Task: estimate the HSE06 result for the (Sn_{Si} + Nᵢ) complex in Si (silicon) (charge 0, spin 1/2, about Cs symmetry, nucleus: Si with 1 N at 1.73 Å and 3 Si at 2.29 to 2.65 Å, with the most spin) (remark: sensitive to the k-mesh).
Answer: Voronoi atomic spin population ρ 0.375 electrons, local s-channel spin population (PAW-sphere projection) 0.023 electrons, p-projected spin magnetization within the atom's PAW sphere 0.130 electrons and atomic d spin population ρ_d (PAW sphere) 0.002 electrons